## beta-gallia, C_{O}-Li_{i} pair, charge 0, spin 1/2, on the O site with 4 Ga at a mean 2.01 Å, about C1 symmetry, nucleus: Ga with 5 O at 1.89 to 2.14 Å, 1 C at 2.00 Å and 1 Li at 2.27 Å, 2.0 Å from the atom with the most spin
PBEsol on HSE06 geometries results
remark: this charge is never the stable one
e²qQ/h for ⁶⁹Ga: -48.7 MHz
spin-up minus spin-down electron count in the atom's Voronoi cell: -0.001 electrons